First-principles data

| crystal | space group | case | functional | result | lab value |
|---|---|---|---|---|---|
| Ti6Ge2Sb | P-62m | - | r2SCAN meta-GGA | 11 component of the elastic stiffness tensor in Voigt notation 225 GPa; 12 component of the elastic stiffness tensor in Voigt notation 95.9 GPa; 13 component of the elastic stiffness tensor in Voigt notation 97.2 GPa; 33 component of the elastic stiffness tensor in Voigt notation 169 GPa; 44 component of the elastic stiffness tensor in Voigt notation 75.2 GPa | - |
| SrLaMg4 | F-43m | - | r2SCAN meta-GGA | real part of the dielectric function at 633 nm -13; imaginary dielectric function ε2(633 nm) 9.4 | - |
| Mg5In4Sn2 | Pbam | - | r2SCAN meta-GGA | V/N 24.0 A^3/atom | - |
| ScCoRuGe | F-43m | - | r2SCAN meta-GGA | electron occupation of the 3d subshell per scandium atom 2.0; mean energy of the filled scandium 3d states measured from the Fermi level -2.84 eV; electron occupation of the 3d subshell per cobalt atom 8.0; mean energy of the filled cobalt 3d states measured from the Fermi level -2.00 eV; electron occupation of the 4d subshell per ruthenium atom 7.6; mean energy of the filled ruthenium 4d states measured from the Fermi level -2.75 eV | - |
| Cr2SbS2 | P21/m | - | r2SCAN meta-GGA | electron occupation of the 3d subshell per chromium atom 4.9; mean energy of the filled chromium 3d states measured from the Fermi level -2.19 eV; electron occupation of the 5s subshell per antimony atom 1.7; mean energy of the filled antimony 5s states measured from the Fermi level -9.11 eV; electron occupation of the 5p subshell per antimony atom 3.4; mean energy of the filled antimony 5p states measured from the Fermi level -2.65 eV | - |
| TlAg(SeO3)2 | C2/c | - | r2SCAN meta-GGA | theoretical minimum direct band gap with spin-orbit coupling 1.92 eV | - |
| Sr2Cu2TeSeF2 | P4mm | - | HSE06 hybrid DFT | theoretical energy band gap 2.28 eV | - |
| β-ZnP2 | P21/c | - | r2SCAN meta-GGA | electron occupation of the 3d subshell per zinc atom 10; occupied Zn 3d band center relative to the valence band maximum -7.32 eV; electron occupation of the 3p subshell per phosphorus atom 3.8; occupied P 3p band center relative to the valence band maximum -4.06 eV | - |
| Nb6C2N | P-3m1 | - | r2SCAN meta-GGA | bare Drude plasma energy 2.38 eV; lowest principal unscreened plasma frequency 1.94 eV; lowest plasmon excitation energy 20.88 eV; solar absorptance αs (opaque) 42 %; T_lum (film thickness 10 nm) 19 %; width of the hyperbolic region 0.00 eV | - |
| C5H10N2O2 | P21/c | - | r²SCAN+rVV10 shifted to the HSE06 gap | real part of the refractive index at 589 nm with the electric field 12° off the a axis 1.52; index of refraction at 589 nm for light polarized 37° from the c-axis 1.57; b-axis refractive index at 589 nm 1.69 | - |
| HfTaPd6 | P63/mmc | - | r2SCAN meta-GGA | hafnium electric field gradient (Vzz) 1.66 ×10²¹ V/m²; asymmetry parameter η of the Hf EFG tensor 0.00; Hf quadrupolar coupling constant CQ (absolute value) 135 MHz; Hf NQR frequency ν_NQR (highest line) 29.0 MHz; tantalum electric field gradient (Vzz) -20.5 ×10²¹ V/m²; asymmetry parameter η of the Ta EFG tensor 0.00 | - |
| C2H10Co2F4N2O6P2 | C2/c | - | r²SCAN+rVV10 | electron occupation of the 2p subshell per fluorine atom 5.6; occupied F 2p band center relative to the valence band maximum -5.84 eV | - |
| YZr2Cu6 | P6/mmm | - | r2SCAN meta-GGA | E_form -0.14 eV per atom | - |
| Cs2NaZrBr6 | Fm-3m | - | HSE06 hybrid DFT | largest sphere-integrated Zr moment magnitude 0.61 Bohr magnetons | - |
| La3Rh3Zn | Cmcm | - | r2SCAN meta-GGA | real part of the dielectric function at 633 nm 2.0; imaginary dielectric function ε2(633 nm) 23 | - |
| Ba5In2Bi | I4/mcm | - | r2SCAN meta-GGA | E_form -0.69 eV per atom | - |
| Zr2NbC2 | C2/m | - | r2SCAN meta-GGA | V/N 14.8 A^3/atom | - |
| La2SbTe | P4/mmm | 121Sb Mössbauer spectrum | r²SCAN+rVV10 | isomeric shift of Sb referred to InSb 1.14 mm/s; Sb quadrupole interaction eQV_zz -0.50 mm/s; antimony electric field gradient (Vzz) 1.14 ×10²¹ V/m²; asymmetry parameter η of the Sb EFG tensor 0.00 | - |
| AgAuZn4 | C2/m | - | r2SCAN meta-GGA | bare Drude plasma energy 8.10 eV; lowest principal unscreened plasma frequency 6.87 eV; lowest plasmon excitation energy 10.11 eV; −ε1/ε2 at 633 nm 0.86; solar absorptance αs (opaque) 23 %; T_lum (film thickness 10 nm) 21 % | - |
| CuInTe2 | I-42d | - | r²SCAN+rVV10 | electron effective mass 0.07 m_0 | electron mass = 0.16 m_e (single crystal, density-of-states, from transport analysis, carrier concentration and mobility) |
| CoRh2PtAl4 | R-3m | - | r2SCAN meta-GGA | bulk modulus 197 GPa | - |
| KCeVWO6 | Cm | - | r²SCAN+U | electron DOS effective mass 2.8 m_0; effective density of states in the conduction band at 300 K 1.2e+20 cm^-3; gap to the next-higher conduction band in the same spin channel 0.19 eV; effective mass of a hole (m*h) 2.9 m_0; DOS effective mass m*_DOS (holes) 4.6 m_0; VB effective density of states at 300 K 2.4e+20 cm^-3 | - |
| BaCuPu2N4 | Cmcm | - | r2SCAN meta-GGA | average QTAIM atomic volume of Ba 23.3 Å^3; average QTAIM atomic volume of Cu 10.7 Å^3; average QTAIM atomic volume of Pu 16.7 Å^3; average QTAIM atomic volume of N 13.6 Å^3 | - |
| Zr5TiZn4 | P4/mmm | - | r2SCAN meta-GGA | partial DOS of Zr 4d states at EF per eV and Zr atom 0.68; partial DOS of Ti 3d states at EF per eV and Ti atom 0.86; partial DOS of Zn 3d states at EF per eV and Zn atom 0.010 | - |